Simulation summary

* InGaZnO₄ (amorphous, surface OH: 6.9 nm⁻²), band of the bend of OH bonded to two Zn (the higher in wavenumber of 2 such; one mode per cell) at the reacting site after the step O-MoO2Cl* + H2O → O-MoO2(OH)* + HCl (earlier: MoO2Cl2 binds at O-H and loses Cl as HCl), in-plane cell area of 1.2 nm²: DFT (PBEsol) (remark: not checked against measurements; one small patch, and a learned potential made the glass; the product may have lower forms; rough, from few k-points) infrared intensity (per cell, summed over both in-plane directions) 69 km/mol
* monoclinic HfO2 in P21/c, Ca on Hf's site next to Nb on Hf's site, charge -2, spin 1/2, about C1 symmetry, nucleus: Hf with 7 O at 2.05 to 2.24 Å, 3.41 Å from the atom with the most spin: DD-PBE0 on HSE06 geometries net spin on the atom (in its Voronoi cell) 0.005 electrons
* α-H elimination from adsorbed CpRu(CO)2(C2H5) to CpRu(CO)2(CHCH3)* + H* on Ru(101̄5) precovered with 8.9 NH/nm², in-plane cell area 1.69 nm²: optB88-vdW//rev-vdW-DF2 (remark: the same calculation in rev-vdW-DF2 missed its lab check on clean surfaces' barriers; it binds differently on the clean surface) energy of the transition state less that on the clean surface, both relative to the gas 1.33 eV
* amorphous Ga-Zn oxide (Ga:Zn = 5:1), Ga atom (neighbours O at 1.83, 1.85, 1.86 and 1.89 Å; nearest metal Zn at 3.12 Å; 2.65 Å from the defect) at interstitial H (charge 0; as unbonded H; nearest metals Zn at 2.4 Å, Ga at 2.6 Å, Ga at 2.7 Å, Ga at 2.7 Å and Ga at 2.8 Å): r2SCAN meta-GGA (remark: a learned potential made the glass; this form is never the stable one in HSE06) net s spin on the atom (in its PAW sphere) -0.002 electrons, net p spin on the atom (in its PAW sphere) -0.003 electrons, net d spin on the atom (in its PAW sphere) -0.001 electrons
* α-PbO₂ form of TiO₂ co-doped on the Ti sublattice with 3 Ta and 1 Li per 16 formula units, most stable of the configurations tested, unstressed: HSE06 on r²SCAN+rVV10 geometries (remark: the same calculation in r2SCAN+rVV10 missed its lab check; the rutile cell can't hold a distortion that may lower it; these methods wrongly put other TiO2 phases below rutile; the α-PbO2-type cell's phonons weren't tested) energy relative to the rutile phase -2.5 meV per formula unit
* amorphous In-Zn mixed oxide with a molar In-to-Zn ratio of 1:2, Zn atom (bonded to 4 O; 2.41 Å from the defect) at interstitial H (charge +1; as a hydroxyl; nearest metals Zn at 2.3 Å, Zn at 2.4 Å, In at 2.5 Å, Zn at 2.5 Å and Zn at 2.6 Å): LAK on r²SCAN geometries (remark: such values missed their lab check; a learned potential made the glass) quadrupole coupling C_Q of ⁶⁷Zn 16.5 MHz
* hydroxylated β-phase Ga₂O₃(010) surface, with terminal and bridging OH densities of 5.8 and 5.8 nm⁻², reaction O-H* + SiH2Cl2 → O-SiH2Cl* + HCl (first ligand exchange), in-plane supercell area of 1.37 nm²: HSE06-D3(BJ)//r²SCAN+rVV10 theoretical gap of the thin slab with its surface states (before the step) 4.62 eV, highest occupied level of the slab (before the step, relative to vacuum) -7.80 eV, lowest unoccupied level of the slab (before the step, relative to vacuum) -3.18 eV
* rutile TiO2 with 4 Zn for Ti and 8 Sb for Ti in 12 formula units, lowest arrangement found, stress-free, space group P42/mnm, the ideal rutile cell's axes a ≤ b: PBEsol on r²SCAN+rVV10 geometries (remark: not checked against measurements) mean Born effective charge of Sb along a 4.81 e, mean Born effective charge of Sb along b 4.81 e, mean Born effective charge of Sb along c 5.16 e, mean Born effective charge of Zn along a 2.39 e, mean Born effective charge of Zn along b 2.39 e, mean Born effective charge of Zn along c 2.65 e
* gallium monophosphide, substitutional Ir on the Ga site (IrGa), total spin moment of 0 μB in the +2 charge state and 1 μB in the +1 charge state: HISS mass-weighted displacement ΔQ between the charge states (+2/+1) 2.11 amu^½ Å, largest displacement of an atom between the charge states (+2/+1) 0.13 Å
* aqueous cleavage of the Ge-Ge bond of GeH-Ge at a corner of a ten-atom cage cut from germanium and capped with H, as on a (111) face (a cluster model of germanium) by HF, dissociative route in 1 M etchant with 3 extra explicit solvent waters: ωB97M-V/SMD//B3LYP-D4 (remark: this method missed its lab check; the change with temperature is unreliable; ωB97M-V's barriers for Ge and SiGe are far above those from measured etch rates) Gibbs energy barrier at 80 °C (largest rise from the reactants or any minimum reached first) 185.2 kJ/mol, log10 of the Eyring rate per bond in s⁻¹ (80 °C, 1 mol/L of etchant) -14.5
* aluminium nitride, Si–vacancy defect pair (SiAl–VN), total magnetic moment 1 μB for q = -1 and 0 μB for q = -2, metastable configuration at q = -1: r2SCAN meta-GGA (remark: one charge is never the lowest (negative U); such values missed their lab check) emission width at 0 K (hole capture at charge -2) 0.49 eV
* carbon in #227, As–N defect pair (AsC–NC), charge +1, spin 1/2, about Cs symmetry, nucleus: As with 1 N at 1.71 Å and 3 C at 1.77 to 1.78 Å, part of the defect, 2.71 Å from the atom with the most spin: PBEsol on HSE06 geometries quadrupole coupling eQVzz/h of ⁷⁵As 108 MHz, net spin on the atom (in its Voronoi cell) 0.009 electrons